Task: estimate the hybrid DFT (HSE06) result for an O vacancy with added H and F near the interface of amorphous SiO2 on amorphous InGaZnO4 (1.2 Å into the amorphous InGaZnO4 from interface 2) (remark: one site in one model; one charge is only metastable; the glass itself may hold the carrier; this method missed its lab check).
Answer: transition level above valence band of amorphous InGaZnO4 (+2/+1) 3.33 eV and transition level above valence band of amorphous InGaZnO4 (+2/0) 2.71 eV

Task: estimate the DFT (r2SCAN) result for H-decorated Al vacancy near the interface of amorphous Al2O3 on amorphous InGaZnO4 (d_int = 1.8 Å (in a-Al2O3, from interface #1)) (remark: one site in one model; a metastable level in HSE06; the glass itself may hold the carrier; the same calculation in HSE06 missed its lab check).
Answer: transition level above valence band of amorphous InGaZnO4 (-1/-2) 0.30 eV

Q: What does HISS give for Fe_Ga near the a-HfO2/a-InGaZnO4 interface (d_int = 2.9 Å (in a-InGaZnO4, from interface #1)) (remark: one site in one model)?
A: The transition level above valence band of amorphous InGaZnO4 (+1/0) is 1.45 eV.